DFT results

Task: estimate the PET-MAD-S 1.6 (machine-learned potential) result for Li2SrCaAs2 in P-3m1.
Answer: bulk modulus 44 GPa

Q: What does LDA give for ordered In<sub>0.5</sub>Ga<sub>0.5</sub>Se in Pmn2<sub>1</sub>, No. 31?
A: The bulk modulus is 41 GPa.

Q: What does PET-OMat-S (machine-learned potential) give for Pt<sub>2</sub>SiSnZr<sub>2</sub> in R3m, No. 160?
A: The bulk modulus is 143 GPa.

Q: What does GGA-PBEsol give for Cd<sub>8</sub>S<sub>6</sub>SeTe in R3m, No. 160?
A: The bulk modulus is 56 GPa.